Crystal & Space group & Case & Method & Remark & Specific surface energy [J m-2] \\
\hline
La-Sc compound La$_2$Sc$_3$ & R-3m & (11-20) surface plane, d$_{slab}$ = 5.1 Å & r²SCAN+SOC & doubtful: it includes the strain energy of another functional's geometry & 1.08 \\
Fe-Co-Ni compound FeCo$_4$Ni$_3$ & R3m & (11-20) surface plane, d$_{slab}$ = 4.9 Å & MACE-MPA-0 (machine-learned potential) & - & 2.45 \\
YbMgGe (ytterbium magnesium germanide) & Pnma & (100) surface plane, d$_{slab}$ = 14.4 Å & SevenNet-l3i5 (machine-learned potential) & - & 0.67 \\
Ni-Au-Sn compound NiAuSn$_4$ & P4/mmm & (101) surface plane, d$_{slab}$ = 11.2 Å & DFT-HSE06 & doubtful: it includes the strain energy of another functional's geometry & 0.47 \\